{"compound": "PdS8V4", "space_group": "I-4m2", "system": "neutral v_S center (3-fold site), 26-atom cell, chemical potentials of the pure elements", "method": "DFT-HSE06", "remark": "doubtful: it includes the strain energy of another functional's geometry", "defect formation energy [eV]": 0.62}
{"compound": "Fe4MnNi", "space_group": "Amm2", "method": "DFT-PBEsol", "longitudinal speed of sound in a polycrystal [km/s]": 5.445, "transverse speed of sound in a polycrystal [km/s]": 3.011, "elastic Debye temperature [K]": 450.2}
{"compound": "(001)-oriented Ni4O5Zn surface", "space_group": "Immm", "system": "7.3 Å thick", "method": "HSEsol", "remark": "not the ground state", "net moment [μB/atom]": 0.80}
{"compound": "RhTi", "system": "(001)-oriented slab, roughly 8 angstroms thick", "method": "DFT-PBEsol", "lattice constant a [Å]": 2.979, "lattice constant b [Å]": 18.57, "mean distance to the nearest neighbour [Å]": 2.525, "height between the outermost atoms [Å]": 6.557}
{"compound": "ordered Ga0.5Al0.5Te", "space_group": "P-6m2", "method": "r2SCAN+D3(BJ)", "theoretical widest gap near the Fermi level [eV]": 0.846, "theoretical gap between filled and empty levels [eV]": 0.846}
{"compound": "InSeF", "space_group": "C2/m", "method": "DFT (LDA)", "lowest optical phonon at the zone centre (negative if imaginary) [cm⁻¹]": 65.01}
{"compound": "MgHf2S4", "space_group": "C2/m", "method": "DFT-PBEsol", "density of states within about 0.2 eV of the Fermi level [states/eV per atom]": 0.383}
{"compound": "BrF6Rb", "space_group": "R-3m", "method": "DFT-HSE06", "hole mass (harmonic mean over directions) [m_e]": 4.804}
{"compound": "CuPdV3", "space_group": "I4mm", "system": "neutral v_Pd center, 25-atom cell, chemical potentials of the pure elements", "method": "DFT-r2SCAN", "defect formation energy [eV]": 2.03}
{"compound": "CaCl2I4RbV", "space_group": "C2", "method": "DFT-r2SCAN", "net moment [μB/atom]": 0.22}
{"compound": "GeHfNi", "space_group": "Pnma", "method": "DFT-HSE06", "density of states within about 0.4 eV of the Fermi level [states/eV per atom]": 0.182}
{"compound": "BBaIr2P", "space_group": "I4mm", "system": "Ga_B center, 1-in-5 replacement", "method": "DFT-r2SCAN", "lattice constant a [Å]": 3.978, "lattice constant c [Å]": 12.11, "mean distance from the doped site to its 4 nearest neighbours [Å]": 2.493, "change in volume per atom [%]": 2.377}
{"compound": "In3Ga5P8", "space_group": "Amm2", "system": "Si substituting for P (site 1 of 5), 1 in 16", "method": "DFT-PBEsol", "remark": "doubtful", "substitution energy [eV]": 1.57}
{"compound": "PdTa", "space_group": "P4/nmm", "system": "Ca_Pd center, 1-in-16 replacement", "method": "DFT-PBEsol", "density of states within about 0.4 eV of the Fermi level [states/eV per atom]": 0.734}
{"compound": "chalcopyrite CdSnAs2", "space_group": "I-42d", "system": "W substituting for Cd, 1 in 8", "method": "N12", "remark": "doubtful: it includes the strain energy of another functional's geometry", "substitution energy [eV]": 2.79}
{"compound": "AgBa2NRh", "space_group": "P4/mmm", "system": "Au_Ag center, 1-in-6 replacement", "method": "DFT-r2SCAN", "lattice constant a [Å]": 5.766, "lattice constant c [Å]": 3.798, "mean distance from the doped site to its 8 nearest neighbours [Å]": 3.424, "change in volume per atom [%]": -0.221}
{"compound": "AsCdIMg3Se2", "space_group": "P1", "method": "PET-OMat-S (machine-learned potential)", "energy of formation [eV/atom]": -0.85}
{"compound": "TiNi2Cu", "space_group": "Pmmn", "system": "(001) surface, 4.4 Å film", "method": "DFT-r2SCAN", "density of states within about 0.2 eV of the Fermi level [states/eV per atom]": 0.782}
{"compound": "PRh4Si", "space_group": "R-3m", "system": "C_P center, 1-in-4 replacement", "method": "DFT-r2SCAN", "density of states within about 0.4 eV of the Fermi level [states/eV per atom]": 0.485}
{"compound": "Bi2SeTe2", "space_group": "P2_1/m", "method": "DFT-PBEsol", "energy of formation [eV/atom]": -0.20, "experimental value": "Bi2SeTe2 (R-3m): formation enthalpy = -112 kJ/mol"}
{"compound": "Hf4S3Se5", "space_group": "P3m1", "system": "P substituting for Se (site 4 of 5), 1 in 20", "method": "r2SCAN+D3(BJ)", "remark": "doubtful: the moment doesn't fit the electron count, so bands are partly filled on this k-mesh", "net spin moment of the cell [μB]": 0.544, "largest spin moment on one atom [μB]": 0.112}
{"compound": "La9ScSn2", "space_group": "P4/mmm", "method": "AM05", "density of states within about 0.4 eV of the Fermi level [states/eV per atom]": 1.362}
{"compound": "baddeleyite-type O2Ti", "system": "Ge_O center (3-fold site), dopant: Ge, 6.25%", "method": "DSH", "theoretical widest gap near the Fermi level [eV]": 2.084, "theoretical gap between filled and empty levels [eV]": 1.112, "net spin moment of the cell [μB]": 2, "largest spin moment on one atom [μB]": 0.716, "experimental value": "undoped O2Ti (anatase, I41/amd): band gap = 3.18 eV"}
{"compound": "Ag3CuSb4", "space_group": "Cm", "method": "RPA@r2SCAN", "remark": "doubtful: it includes the strain energy of another functional's geometry", "energy of mixing from AgSb and CuSb in the Cmcm structure [meV/atom]": 19.74}
{"compound": "CuPd3Se6", "space_group": "R3", "system": "Fe_Pd center (site 1 of 3), 1-in-12 replacement", "method": "DFT-HSE06", "remark": "doubtful", "substitution energy [eV]": 1.05}
{"compound": "RhSb2Zr6", "space_group": "P31m", "system": "Pb_Sb center, 1-in-6 replacement", "method": "DFT-PBEsol", "density of states within about 0.4 eV of the Fermi level [states/eV per atom]": 0.872}
{"compound": "CuPbAsO4", "space_group": "P-1", "system": "neutral Cu-on-Pb antisite, 28-atom cell", "method": "PBEsol+DMFT", "largest lasting moment of a d shell in the paramagnet [μB]": 0.963, "largest instantaneous moment of a d shell [μB]": 0.989}
{"compound": "Pd2Te3", "space_group": "C2/m", "method": "DFT-r2SCAN", "density of states within about 0.4 eV of the Fermi level [states/eV per atom]": 0.397}
{"compound": "Ru11Rh3", "space_group": "P3m1", "system": "Cu substituting for Rh (site 2 of 3), 11.1% Cu", "method": "DFT-PBEsol", "remark": "doubtful: the differences between the cells may be largely numerical noise or rounding", "density of states within about 0.4 eV of the Fermi level [states/eV per atom]": 0.932}
{"compound": "(110)-oriented Co2Hf3Si4 surface", "space_group": "C2/m", "system": "10.7 Å thick", "method": "MACE-MPA-0 (machine-learned potential)", "surface energy [J/m2]": 2.09}
{"compound": "In3Pd2Sc3", "space_group": "P-62m", "method": "HISS", "density of states within about 0.2 eV of the Fermi level [states/eV per atom]": 0.445}
{"compound": "Cu3Au-type Cu3Pt", "method": "optB88-vdW", "density of states within about 0.4 eV of the Fermi level [states/eV per atom]": 0.481}